{"formula": "polar orthorhombic (Pca21) Hf0.5Zr0.5O2 with Sc on 12.5% of the cation sites and Mo on 6.25% of the cation sites", "case": "stress-free, one quasi-random Hf13Zr13Sc4Mo2O64 cell", "xc": "r2SCAN+rVV10", "Bader charge of Sc (average) [e]": 2.13, "Bader charge of Hf (average) [e]": 2.73, "Bader charge of Zr (average) [e]": 2.68, "Bader charge of Mo (average) [e]": 2.84, "Bader charge of O (average) [e]": -1.32}